We ran r²SCAN on orthorhombic Zn₄CdSSe₄ (space group #44) (+2.4% shear strain between [001] and [100]) and found that its ⟨dNN⟩ is 2.424 Å, its shortest center-to-vertex distance in the Zn coordination polyhedron is 2.332 Å and its distance from Zn to its farthest first-shell neighbor is 2.470 Å.